First-principles data

[r2SCAN+rVV10] Cs₂RbMnO₄(100) surface (Imm2), t_film = 12.5 Å: ionization energy = 3.04 eV
[HSE12s] RbLiBr2 (Immm), (100) surface, 10.7 Å film: ionization energy = 6.79 eV
[rev-vdW-DF2] barite-type potassium fluoroborate(100) surface, t_film = 13.0 Å: ionization energy = 8.11 eV
[hybrid DFT (HSE06)] LaAuZnAs₂(112̄0) surface (P3m1), t_film = 6.5 Å: ionization energy = 4.31 eV